DFT results

1. Cu2CdGeTe4 [I-42m], Cu vacancy: DD-RSH-CAM acceptor level (0/-) above Ev 0.04 eV, acceptor level (0/-) below Ec 0.77 eV